DFT results

Sr₂CaPbTe₄ (P2/m) by optPBE-vdW -> volume per atom 36.4 Å³ per atom
Sr2Bi2O7 (Imma), -1.6% uniaxial strain along [001] by HSE06 -> volume per atom 14.9 Å³ per atom